DFT results

At the r²SCAN level, Mg2SSe (space group F-43m) shows an energy per atom referenced to the P-4m2 atomic arrangement of 2.462 meV per atom.
At the r²SCAN level, ordered GaP<sub>0.5</sub>As<sub>0.5</sub> (space group Ima2) (remark: doubtful: it includes the strain energy of another functional's geometry) shows an energy per atom referenced to the P-4m2 atomic arrangement of 0.687 meV per atom.